Computed values

Formula; Space group; Case; Theory; Remark; Result
MoReTe4; C2/m, monoclinic; +2.4% uniaxial strain along [010], other dimensions held; rev-vdW-DF2; doubtful; E_strain 5.070 meV per atom
RuCoPtSi6; Imm2, orthorhombic; -0.75% biaxial strain in the (100) plane; PET-MAD-S 1.6 (machine-learned potential); doubtful: it relaxed to a cell whose proportions differ from the given one's by over 8%; "E_strain 1.002 meV per atom; average of the two in-plane principal stresses (tension taken as positive) -1.418 GPa"
ordered Mo0.25W0.75S2; Imm2, orthorhombic; -3% biaxial strain in the (010) plane, other dimensions held; PET-MAD-S 1.6+D3(BJ) (machine-learned potential); -; "E_strain 32.23 meV per atom; average of the two in-plane principal stresses (tension taken as positive) -9.950 GPa"
SiO2; P6222; +1% uniaxial strain along [0001], other dimensions held; WC; -; "E_strain 0.843 meV per atom; σ (uniaxial, tension positive) 1.965 GPa"
TiMoN2; P63/mmc, hexagonal; -1% biaxial strain in the (0001) plane; PET-OMat-S (machine-learned potential); -; "E_strain 3.755 meV per atom; average of the two in-plane principal stresses (tension taken as positive) -6.308 GPa"
CdMnTe2; Cm, monoclinic; +1.5% biaxial strain in the (001) plane, other dimensions held; CHGNet 0.3.0 (machine-learned potential); -; "E_strain 4.113 meV per atom; average of the two in-plane principal stresses (tension taken as positive) 1.332 GPa"
Ti3Mo3Co7; R3m, rhombohedral; +0.75% biaxial strain in the (11-20) plane; EAM (force field); -; "E_strain 1.328 meV per atom; average of the two in-plane principal stresses (tension taken as positive) 2.047 GPa"
Li7NbO6; R3, rhombohedral; -2% biaxial strain in the (0001) plane; PET-OMat-S (machine-learned potential); -; "E_strain 4.314 meV per atom; average of the two in-plane principal stresses (tension taken as positive) -3.724 GPa"
AlGaZnO4; R3m; -3% uniaxial strain along [11-20]; PET-OMat-S (machine-learned potential); -; "E_strain 4.130 meV per atom; σ (uniaxial, tension positive) -4.123 GPa"
tetragonal calcium titanium trioxide perovskite; -; -2% biaxial strain in the (001) plane; DFT-PBE; -; "E_strain 9.061 meV per atom; average of the two in-plane principal stresses (tension taken as positive) -6.414 GPa"
Pb2AlNbO6; P4/mmm, tetragonal; +3% uniaxial strain along [110]; PET-MAD-S 1.6 (machine-learned potential); -; "E_strain 8.447 meV per atom; σ (uniaxial, tension positive) 7.335 GPa"
TaMn2 Laves phase; -; +1.6% biaxial strain in the (0001) plane; CHGNet 0.3.0 (machine-learned potential); -; "E_strain 3.048 meV per atom; average of the two in-plane principal stresses (tension taken as positive) 2.226 GPa"
Si3CGe2; Imm2, orthorhombic; +4.5% biaxial strain in the (001) plane; SevenNet-l3i5 (machine-learned potential); doubtful: it relaxed to a cell whose proportions differ from the given one's by over 8%; "E_strain 24.19 meV per atom; average of the two in-plane principal stresses (tension taken as positive) 4.707 GPa"
GeSbSe; Pnna, orthorhombic; +1.5% biaxial strain in the (001) plane; PET-OMAD-S+D3(BJ) (machine-learned potential); -; "E_strain 2.084 meV per atom; average of the two in-plane principal stresses (tension taken as positive) 0.774 GPa"
CdZnSeTe; Pmm2; -2% biaxial strain in the (001) plane; PET-MAD-S 1.6 (machine-learned potential); -; "E_strain 3.928 meV per atom; average of the two in-plane principal stresses (tension taken as positive) -1.131 GPa"
ordered Sn1.5Ge1.5N4; P-6, hexagonal; -3% biaxial strain in the (0001) plane, other dimensions held; SevenNet-l3i5 (machine-learned potential); -; "E_strain 20.59 meV per atom; average of the two in-plane principal stresses (tension taken as positive) -7.337 GPa"
Li6ZnO4; P42/nmc, tetragonal; +1% biaxial strain in the (001) plane; PET-OMAD-S (machine-learned potential); -; "E_strain 1.107 meV per atom; average of the two in-plane principal stresses (tension taken as positive) 1.977 GPa"
TaMnB4; R3m, rhombohedral; -1% biaxial strain in the (0001) plane; MACE-MPA-0 (machine-learned potential); -; "E_strain 3.176 meV per atom; average of the two in-plane principal stresses (tension taken as positive) -5.892 GPa"
Hf2ZrTiSe8; P-3m1; +2.4% biaxial strain in the (0001) plane; rev-vdW-DF2; -; "E_strain 10.32 meV per atom; average of the two in-plane principal stresses (tension taken as positive) 2.873 GPa"
NaBaBi; P-62m, hexagonal; +1.5% biaxial strain in the (0001) plane; DFT-PBEsol; -; "E_strain 2.084 meV per atom; average of the two in-plane principal stresses (tension taken as positive) 0.665 GPa"
manganese diboride; P6/mmm, hexagonal; -3.6% biaxial strain in the (11-20) plane; DFT-r2SCAN; "not the ground state; doubtful"; "E_strain 21.19 meV per atom; average of the two in-plane principal stresses (tension taken as positive) -12.08 GPa"
ordered In0.5Ga0.5S; P-3m1, trigonal; -1.5% biaxial strain in the (0001) plane; PBE+D3(BJ); -; "E_strain 3.970 meV per atom; average of the two in-plane principal stresses (tension taken as positive) -1.727 GPa"
ordered Si2.5Ge0.5N4; Pm, monoclinic; -3% uniaxial strain along [100]; DFT-PBEsol; -; "E_strain 8.657 meV per atom; σ (uniaxial, tension positive) -7.812 GPa"
Pb2SSe; P4/nmm; +2.25% shear strain between [100] and [001]; DFT (LDA); -; "E_strain 0.522 meV per atom; tangential stress 0.305 GPa"
Sc2In2Al3N7; R3m, rhombohedral; -3% biaxial strain in the (0001) plane; CHGNet 0.3.0 (machine-learned potential); -; "E_strain 21.67 meV per atom; average of the two in-plane principal stresses (tension taken as positive) -11.18 GPa"
In4GaAlN6; Cm; -2.4% uniaxial strain along [100]; PET-MAD-S 1.6 (machine-learned potential); -; "E_strain 5.199 meV per atom; σ (uniaxial, tension positive) -4.855 GPa"
IrPdGeSi; Pm, monoclinic; -1.2% biaxial strain in the (100) plane; MACE-MPA-0 (machine-learned potential); -; "E_strain 3.902 meV per atom; average of the two in-plane principal stresses (tension taken as positive) -3.433 GPa"
InAlO3; R32, rhombohedral; -1% biaxial strain in the (10-10) plane; SevenNet-l3i5+D3(BJ) (machine-learned potential); -; "E_strain 2.147 meV per atom; average of the two in-plane principal stresses (tension taken as positive) -3.203 GPa"
ordered Sc0.75Al0.25N; R-3m, rhombohedral; -1.5% uniaxial strain along [11-20]; PET-OMat-S (machine-learned potential); -; "E_strain 2.670 meV per atom; σ (uniaxial, tension positive) -5.364 GPa"
Mg5ZnO6; C2/m; -1% biaxial strain in the (001) plane; rigid-ion Morse (force field); -; "E_strain 2.062 meV per atom; average of the two in-plane principal stresses (tension taken as positive) -3.571 GPa"
In2AlN3; Cmc21; +3% biaxial strain in the (001) plane, other dimensions held; DFT-PBE; -; "E_strain 24.36 meV per atom; average of the two in-plane principal stresses (tension taken as positive) 9.018 GPa"
ordered PtGe0.25Si0.75; Pmc21, orthorhombic; -2% uniaxial strain along [010]; PET-OMAD-S (machine-learned potential); -; "E_strain 3.596 meV per atom; σ (uniaxial, tension positive) -3.730 GPa"